* a-InGaO (In:Ga = 2:1), In atom (bonded to 6 O; 2.54 Å from the defect) at interstitial H (charge +1; as a hydroxyl; nearest metals In at 2.5 Å, In at 2.5 Å, In at 2.6 Å, In at 2.9 Å and Ga at 3.0 Å): r2SCAN meta-GGA (remark: not checked against measurements; a learned potential made the glass; without the cell's charged background, about 0.2 eV higher per unit of positive charge; with the core hole its sign may differ) In 1s binding energy shift in the initial-state approximation, relative to the In mean in the pristine film -0.23 eV, In 1s binding energy shift in the initial-state approximation, relative to the same atom without the defect 0.11 eV